At the HSE06 on r2SCAN+rVV10 geometries level, layered hexagonal (held flat) AlN with Ti on 2.08% of the cation sites and C on 2.08% of the anion sites (stress-free, one quasi-random Al47TiCN47 cell) (remark: not checked against measurements) shows a highest filled level relative to the wurtzite phase's (aligned at the anions) of 1.01 eV and a lowest empty level relative to the wurtzite phase's (aligned at the anions) of -0.31 eV.

At the r2SCAN+rVV10 on rescaled rev-vdW-DF2 geometries level, subsurface interstitial F under the Al-terminated NiAl(100) surface (1.5 F atoms/nm², most stable site up to 2.15 Å deep) (remark: the same calculation in rev-vdW-DF2 missed its lab check on pure metals) shows an energy relative to F on the surface of 4.41 eV.

At the LAK on r2SCAN geometries level, an O atom (bonded to 2 Ga and 2 Zn; 3.21 Å from the defect) at an O vacancy (charge +2; the missing O was bonded to 1 Ga and 2 Zn; nearest metals Ga at 2.3 Å, Zn at 2.4 Å, Zn at 2.9 Å, Ga at 2.9 Å and Ga at 3.1 Å) in amorphous oxide of Ga and Zn in the atomic ratio 1:1 (remark: such values missed their lab check; a learned potential made the glass) shows a quadrupole coupling C_Q of ¹⁷O of 3.21 MHz.

At the optB88-vdW//rev-vdW-DF2 level, CH3OH* decomposition into CH3* and OH* on the Rh(111) surface carrying 1.3 acac groups per nm² (1.57 nm² cell, acac: acetylacetonate) (remark: not checked against measurements) shows a reaction energy (each species adsorbed separately) of 0.03 eV.

At the harmonic transition-state theory on optB88-vdW//rev-vdW-DF2 level, the reaction Ru(acac)2(CO)2* → Ru(acac)2(CO)* + CO* on Ru(10-15) precovered with 8.9 H per nm² (1.69 nm² cell, acac: acetylacetonate) (remark: the same calculation in rev-vdW-DF2 missed its lab check on clean surfaces' barriers; may be too fast, as any rise to the separated fragments isn't counted) shows a log10 of the forward rate constant in s⁻¹ (200 °C) of 12.3, a log10 of the forward rate constant in s⁻¹ (300 °C) of 12.4 and a log10 of the forward rate constant in s⁻¹ (400 °C) of 12.5.

According to DFT (PBEsol), the band of the antisymmetric C-H stretch of CH3 bonded to Si (6 modes per cell) at the reacting site after the step O-H* + SiMe3(NMe2) → O-SiMe3* + HNMe2 on OH-modified Si(111) with one Si–OH bond at every surface Si atom (1.2 nm² surface cell) (remark: not checked against measurements; an idealized termination; the product may have lower forms) has an infrared intensity (per cell, field normal to the surface) of 9.6 km/mol.

At the LAK on r2SCAN geometries level, a Zn atom (bonded to 4 O; 3.62 Å from the defect) at interstitial H (charge +1; as a hydroxyl; nearest metals Zn at 2.6 Å, Ga at 2.8 Å, In at 2.8 Å, In at 2.8 Å and Ga at 2.9 Å) in amorphous In-Ga-Zn-O (In:Ga:Zn = 2:1:3) (remark: such values missed their lab check; a learned potential made the glass; includes a lasting rearrangement of the glass) shows a quadrupole coupling C_Q of ⁶⁷Zn of -28.7 MHz.

At the DFT (PBEsol) level, CaNiIn4 [Cmcm] (remark: not checked against measurements) shows a Fermi surface area summed over both spins of 19.7 Å⁻², a mean Fermi velocity of 8.20 ×10⁵ m/s and a density of states at the Fermi level of 0.353 states/(eV atom).

At the PW6B95-D3(BJ)//ωB97X-D3(BJ) level, the product complex of the gas-phase ligand exchange WO2Cl2 + GeH4 → WH(O)2Cl + GeH3Cl (singlet) (remark: not checked against measurements) shows an enthalpy at 298 K relative to the separated reactants of 38.2 kJ/mol.

According to RPBE ΔSCF on r2SCAN+rVV10 geometries, a surface Cu atom (bonded to 8 Cu, and to Cl of the adsorbate; 0.1 Å above the adsorbate-free surface's top heavy atom; one of 5 alike) beside reacted SiH2Cl2 (split into ClH2Si (on Cu) and Cl (on Cu)) on uncovered (100) face of copper (surface coverage 0.99 nm⁻²) (remark: its lab check passed, but had no case like this; other products may be lower) has a core-level Cu 2p3/2 binding energy (from the Fermi level, calibrated to one measured line) of 932.53 eV and a core-level Cu 2p3/2 binding-energy shift (relative to the substrate's own line) of -0.28 eV.

According to rev-vdW-DF2//r2SCAN+rVV10, the ligand transfer F* + Ti(NMe2)4 → NMe2* + TiF(NMe2)3, which hands NMe2 to a top Hf atom (originally bonded to 6 F) on HfF4(100) facet (1.52 nm² supercell) (remark: not checked against measurements) has an adsorption energy before reaction (negative if bound) of -1.55 eV, a reaction energy (from the separated reactants to the separated products) of -0.48 eV, a reaction energy (from the separated reactants to the adsorbed products, before desorption) of -1.54 eV and a desorption energy of the gaseous product of 1.06 eV.

At the DFT (r2SCAN) level, ScN [Fm-3m] shows a Bader charge of Sc (on the site beside 6 N) of 1.87 e and a Bader charge of N (on the site beside 6 Sc) of -1.87 e.

At the RPBE//r2SCAN+rVV10 level, the ligand transfer F* + SiBr4 → Br* + SiFBr3, which hands Br to a top Al atom (originally bonded to 6 F) on α-AlF3(01-12) at its sixfold site (1.92 nm² cell) (remark: r2SCAN+rVV10 missed its lab check on barriers; a more strongly bound state lies off this path; the saddle may be that of another motion) shows an overall barrier (largest rise from any state to a later one, desorption included) of 1.23 eV.

According to RPBE, Ni substituting for Al at the metastable form of the coincidence interface of RuAl(110) with O-terminated α-quartz SiO2(0001) (one solute atom per 1.26 nm², matched at 10:6 surface cells, rotated by 0°, SiO2 strained by 1.1% and -1%) (remark: not checked against measurements; an idealized interface, with no sites tried inside the SiO2; the partner has distorted; the clean interface may be only metastable; the host has moments that may be an artifact; the interface was relaxed in a higher electronic state) has a segregation energy from a substitutional site in bulk RuAl (negative if bound) (most stable site) of -0.30 eV.

At the DFT (PBEsol) level, the band of the torsion of OH bonded to Si (mixed with the bend of OH bonded to Hf; one mode per cell) at the reacting site after the step O-Hf(C5H5)(OH)2* + H2O → O-Hf(OH)3* + CpH (earlier: HfCp(NMe2)3 binds at O-H and loses NMe2 as HNMe2, then H2O replaces the grafted group's NMe2 with OH, releasing HNMe2 (twice)) on α-cristobalite SiO2(101) with a single-silanol density of 4.9 nm⁻² (1.6 nm² surface cell) (remark: not checked against measurements; the product may have lower forms; rough, from few k-points) shows an infrared intensity (per cell, summed over both in-plane directions) of 100 km/mol.

At the PBE0-D3(BJ)/SMD//B3LYP-D4 level, silicon–oxygen bond rupture by F⁻ together with NH4⁺ in water for the Si(CH3)(OH)2–OSi(OH)3 cluster representing a low-k organosilicate (3 more waters included explicitly, 1 mol dm⁻³ etchant with its components already associated, proceeds associatively) (remark: this method missed its lab check; the change with temperature is unreliable) shows a log10 of the Eyring rate per bond in s⁻¹ (80 °C, 1 mol/L of preassociated etchant) of 2.4.

At the DFT (r2SCAN) level, MoB [I41/amd] (remark: not checked against measurements) shows a Fermi surface area summed over both spins of 29.4 Å⁻², a mean Fermi velocity of 6.57 ×10⁵ m/s and a density of states at the Fermi level of 0.306 states/(eV atom).

According to hybrid DFT (HSE06), Nb incorporated on the Zr sublattice next to Ca incorporated on the Zr sublattice (Nb_Zr–Ca_Zr) in monoclinic ZrO2 [P21/c] (charge-state-specific ground-state geometry) (remark: not checked against measurements) has a lowest principal value of the elastic dipole (positive if it expands the crystal) (charge -1, Fermi level at the valence band top) of 1.6 eV, a middle principal value of the elastic dipole (positive if it expands the crystal) (charge -1, Fermi level at the valence band top) of 2.4 eV and a highest principal value of the elastic dipole (positive if it expands the crystal) (charge -1, Fermi level at the valence band top) of 8.7 eV.

At the hybrid DFT (HSE06) level, Al on Si's site next to Be on Si's site in 4H-SiC [P63mc] (4H polytype, charge -1, spin 1, on the hexagonal site of Si and the hexagonal site of Si, about C1 symmetry, nucleus: Al with 4 C at 1.96 to 2.01 Å, part of the defect, 3.63 Å from the atom with the most spin) (remark: the ground state is unsure; rough, as it's sensitive to the k-mesh; the isotropic part lacks core polarization) shows a principal ²⁷Al hyperfine value (smallest in size) of -1.71 MHz, a principal ²⁷Al hyperfine value (middle in size) of -16.1 MHz and a principal ²⁷Al hyperfine value (largest in size) of -16.6 MHz.

At the transition-state theory on RPBE level, a single Sb atom adsorbed at an A-type, square-microfaceted step of Ni(111) (remark: the same calculation in r2SCAN+rVV10 missed its lab check on barriers) shows a rate per path of descending the step by a hop (25 °C) of 710 s⁻¹, a rate per path of descending the step by a hop (100 °C) of 53000 s⁻¹, a rate per path of descending the step by a hop (250 °C) of 7.2e+06 s⁻¹ and a rate per path of descending the step by a hop (400 °C) of 1.1e+08 s⁻¹.

According to PBEsol on HSE06 geometries, Ta incorporated on the Hf sublattice next to La incorporated on the Zr sublattice (Ta_Hf–La_Zr) in ordered Hf0.5Zr0.5O2 [Pc] (polar orthorhombic phase, Hf and Zr in alternate (001) planes, charge -1, spin 1/2, about C1 symmetry, nucleus: Hf with 7 O at 2.05 to 2.26 Å, 3.83 Å from the atom with the most spin) (remark: hardly checked against measurements for such a metal; the isotropic part lacks core polarization) has an isotropic ¹⁷⁷Hf hyperfine coupling a of 3.44 MHz and an axial ¹⁷⁷Hf hyperfine coupling b (A∥ = a + 2b) of 0.51 MHz.

At the DFT (PBEsol) level, K migration by the interstitial mechanism in BN [F-43m] (path: the lowest for long-range travel, charge +1) (remark: not checked against measurements) shows a migration barrier of 1.48 eV.

At the RPBE//r2SCAN+rVV10 level, the etch step (*N)2HfF2 + HF(g) → (*N)HfF3 + *NH (HF breaking the Hf-N back bond; once the site has reacted with 1 HF; Hf in place of the reacting Si atom; the site also has a dative bond to *NH; the site also has a dative bond to *NH2) on β-Si3N4(0001) (NH2: 6.0 nm⁻², NH: 6.0 nm⁻²) (cell area 1.50 nm²) (remark: not checked against measurements; other bonds change too) shows a reaction energy (from the separated reactants to the product, at the best site found) of -1.31 eV.

At the RPBE level, a single Zn adatom at a B step (with a triangular microfacet) of Zn(0001) (remark: the same calculation in r2SCAN+rVV10 missed its lab check on barriers) shows a hopping barrier on the upper terrace of 0.013 eV, a hopping barrier along the step's foot of 0.199 eV, a barrier for descending the step by a hop, from its upper edge of 0.007 eV, a Ehrlich-Schwoebel barrier by a hop (descent saddle less terrace saddle) of -0.006 eV, a barrier for descending the step by exchange, from its upper edge of 0.171 eV and a Ehrlich-Schwoebel barrier by exchange (descent saddle less terrace saddle) of 0.158 eV.

At the r2SCAN on HSE06 geometries level, N on O's site next to Zr on Hf's site in monoclinic HfO2 [P21/c] (charge +2, spin 1/2, on the O site with 3 Hf at a mean 2.08 Å, about C1 symmetry, nucleus: Zr with 6 O at 2.04 to 2.28 Å and 1 N at 2.15 Å, part of the defect, 2.15 Å from the atom with the most spin) (remark: the isotropic part lacks core polarization; in a test radical the isotropic part was over 25% off the all-electron value) shows an axial ⁹¹Zr hyperfine coupling b (A∥ = a + 2b) of -1.02 MHz.

According to BEEF-vdW on rev-vdW-DF2 geometries, an ordered monolayer of the phosphonic acid C12H24F3O3P (R-PO(OH)2 → RPO3H* + ½ H2, R = 12,12,12-trifluorododecyl) on bare Co(0001) (3.81 molecules per nm², 1 per cell) (remark: not checked against measurements) has a reaction energy per molecule (from the uncoated surface and the gas, negative if favourable) of -1.66 eV and a work function of the uncoated surface of 5.14 eV.

At the ωB97M-V/C-PCM//B3LYP-D4 level, the aqueous cleavage of the Ge-Ge bond of GeH-Ge at a corner of a ten-atom germanium cage capped with H, as on a (111) face (a cluster model of germanium), by OH⁻ (3 additional explicit water molecules, 1 M etchant, direct pathway without adduct formation) (remark: this method missed its lab check; the change with temperature is unreliable; ωB97M-V's barriers for Ge and SiGe are far above those from measured etch rates) shows a log10 of the Eyring rate per bond in s⁻¹ (80 °C, 1 mol/L of etchant) of -5.4.

At the optB88-vdW//rev-vdW-DF2 level, TiBr4* dissociation into TiBr3* and Br* on Al-terminated Al3Ti(110) with 17.1 preadsorbed H atoms per nm² (supercell area of 1.4 nm²) (remark: the same calculation in rev-vdW-DF2 missed its lab check on clean surfaces' barriers; the layer rearranges into a higher form than its reference, and a lower one may exist; the search may have missed a lower arrangement of the layer; it binds differently on the clean surface; the clean surface's value is doubtful) shows an energy of the transition state less that on the clean surface, both relative to the gas of 1.18 eV.

According to LC-ωPBE-D3(BJ)/SMD//B3LYP-D4, the aqueous cleavage of the Ge-Ge bond of Ge(GeH3)(OH)2-GeH3 (a cluster model of germanium) by OH⁻ (1 further explicit water, etchant at 1 mol/L, associative path) (remark: this method missed its lab check; with so few waters the separated reactants lie too high, so the etchant seems too reactive) has a Gibbs energy of the reactant complex relative to the separated reactants (25 °C) of -7.0 kJ/mol, a Gibbs energy of the first transition state relative to the separated reactants (Ge-O forms and H transfer, 25 °C) of 20.5 kJ/mol, a Gibbs energy of the first intermediate relative to the separated reactants (adduct, 25 °C) of 14.2 kJ/mol, a Gibbs energy of the second transition state relative to the separated reactants (Ge-Ge breaks, 25 °C) of 43.5 kJ/mol, a Gibbs energy of the second intermediate relative to the separated reactants (with the bond broken and a new group on the center, 25 °C) of 36.9 kJ/mol and a Gibbs energy of the third transition state relative to the separated reactants (H transfer, 25 °C) of 58.0 kJ/mol.

At the DFT (r2SCAN) level, an O atom (bonded to 1 In and 3 Zn; 2.93 Å from the defect) at an O vacancy holding two H (charge +2; as one H on metal and a hydroxyl; the missing O was bonded to 4 Zn; nearest metals Zn at 1.9 Å, Zn at 1.9 Å, Zn at 2.1 Å, Zn at 3.2 Å and Zn at 3.4 Å) in amorphous In-Zn oxide (In:Zn = 1:3) (remark: not checked against measurements; a learned potential made the glass; without the cell's charged background, about 0.2 eV higher per unit of positive charge; with the core hole its sign may differ) shows an initial-state O 1s binding-energy shift (relative to its element's mean in the defect-free film) of 0.62 eV and an initial-state O 1s binding-energy shift (relative to the same atom without the defect) of 0.40 eV.

At the hybrid DFT (HSE06) level, Er on Al's site in Ga3AlP4 [P-43m] (an ordered alloy, with the pure elements as reservoirs) (remark: the guest's 4f shell is frozen; not checked against measurements) shows a formation energy with Fermi level in mid gap of 0.33 eV, a most stable charge with Fermi level in mid gap of 0.00 e and a formation energy with Fermi level at valence band top (charge 0) of 0.33 eV.

At the ωB97M-V/SMD//B3LYP-D4 level, the second intermediate in the cleavage of the Si–Ge bond of the SiGe cluster model Si(OH)3-Ge(GeH3)3 by HF2⁻ in aqueous solution (3 further explicit waters, etchant at 1 mol/L, associative path; at this point: with the bond broken and a new group on the center) shows an intrinsic atomic orbital charge on the central Si of 1.99 e, an intrinsic atomic orbital charge on the leaving Ge of -0.42 e and a Si-F Wiberg bond order (new bond) of 0.61.